Sc2CrInC (P4/mmm) by DFT (r2SCAN) -> permittivity at 633 nm (ε1) 8.4, permittivity at 633 nm (ε2) 14
YSc2MgIn4 (R-3m) by DFT (r2SCAN) -> permittivity at 633 nm (ε1) -3.1, permittivity at 633 nm (ε2) 22
BaIr2In3 (Cmcm) by DFT (r2SCAN) -> permittivity at 633 nm (ε1) -1.6, permittivity at 633 nm (ε2) 10
ZrVMo (Imma) by DFT (r2SCAN) -> permittivity at 633 nm (ε1) -1.7, permittivity at 633 nm (ε2) 39
Hf5Ru6Zn (Immm) by DFT (r2SCAN) -> permittivity at 633 nm (ε1) 10, permittivity at 633 nm (ε2) 20
NbNi3Zn2 (P4/mmm) by DFT (r2SCAN) -> permittivity at 633 nm (ε1) -8.3, permittivity at 633 nm (ε2) 19
Ta5Ga2Al (I4/mcm) by DFT (r2SCAN) -> permittivity at 633 nm (ε1) 4.8, permittivity at 633 nm (ε2) 21
Ba2Al7Ge (P-4m2) by DFT (r2SCAN) -> permittivity at 633 nm (ε1) 2.3, permittivity at 633 nm (ε2) 30
CaY4Au5 (P4/mmm) by DFT (r2SCAN) -> permittivity at 633 nm (ε1) -5.0, permittivity at 633 nm (ε2) 5.6
Mg4Pt3Ag (R-3m) by DFT (r2SCAN) -> permittivity at 633 nm (ε1) -12, permittivity at 633 nm (ε2) 13
Mg3Ga4Al4 (Immm) by DFT (r2SCAN) -> permittivity at 633 nm (ε1) -14, permittivity at 633 nm (ε2) 34
La3Al (Pmmn) by DFT (r2SCAN) -> permittivity at 633 nm (ε1) -8.5, permittivity at 633 nm (ε2) 29
MgNiCu2 (I4/mmm) by DFT (r2SCAN) -> permittivity at 633 nm (ε1) -6.5, permittivity at 633 nm (ε2) 17
MnFeN2 (R3m) by DFT (r2SCAN) -> permittivity at 633 nm (ε1) 3.4, permittivity at 633 nm (ε2) 16
CaLaSn2 (Amm2) by DFT (r2SCAN) -> permittivity at 633 nm (ε1) 6.7, permittivity at 633 nm (ε2) 16
Ba2Ga7Si (P-4m2) by DFT (r2SCAN) -> permittivity at 633 nm (ε1) -0.20, permittivity at 633 nm (ε2) 26